DFT results

1. AgMnF6 (P-1): DFT (HSE06) HSE06 generalized Kohn–Sham gap underlying the G₀W₀ calculation 2.31 eV
2. fluorite-type manganese(II) fluoride, start: HSE06: DFT (HSE06) HSE06 generalized Kohn–Sham gap underlying the G₀W₀ calculation 5.24 eV
3. 2H-silver ferrite (P6_3/mmc, #194): DFT (HSE06) HSE06 generalized Kohn–Sham gap underlying the G₀W₀ calculation 2.47 eV
4. MnFeO3 (P-1, #2), start: HSE06: DFT (HSE06) HSE06 generalized Kohn–Sham gap underlying the G₀W₀ calculation 1.97 eV
5. CrSnF4 (I4/mcm), start: HSE06: DFT (HSE06) HSE06 generalized Kohn–Sham gap underlying the G₀W₀ calculation 2.92 eV
6. AgCoF3 (R-3, #148), start: HSE06: DFT (HSE06) HSE06 generalized Kohn–Sham gap underlying the G₀W₀ calculation 2.77 eV
7. cubic perovskite rubidium manganese fluoride: DFT (HSE06) HSE06 generalized Kohn–Sham gap underlying the G₀W₀ calculation 5.45 eV
8. galaxite (manganese aluminate), start: HSE06: DFT (HSE06) HSE06 generalized Kohn–Sham gap underlying the G₀W₀ calculation 4.58 eV
9. manganese titanate (R3c, #161), start: HSE06: DFT (HSE06) HSE06 generalized Kohn–Sham gap underlying the G₀W₀ calculation 3.37 eV
10. O3-lithium chromium oxide: DFT (HSE06) HSE06 generalized Kohn–Sham gap underlying the G₀W₀ calculation 4.99 eV
11. Li3Mn2SnAs (P4mm, #99), start: HSE06: DFT (HSE06) HSE06 generalized Kohn–Sham gap underlying the G₀W₀ calculation 0.38 eV
12. MnPdF4 (Cmmm, #65), start: HSE06: DFT (HSE06) HSE06 generalized Kohn–Sham gap underlying the G₀W₀ calculation 2.34 eV
13. O3-type NaCrS2 (R-3m), start: HSE06: DFT (HSE06) HSE06 generalized Kohn–Sham gap underlying the G₀W₀ calculation 2.37 eV
14. MnF3 (C2/c), start: HSE06: DFT (HSE06) HSE06 generalized Kohn–Sham gap underlying the G₀W₀ calculation 2.38 eV
15. VSbO4 (Cmmm), start: HSE06: DFT (HSE06) HSE06 generalized Kohn–Sham gap underlying the G₀W₀ calculation 2.60 eV
16. Co3F8 (C2/m, #12), start: HSE06: DFT (HSE06) HSE06 generalized Kohn–Sham gap underlying the G₀W₀ calculation 2.15 eV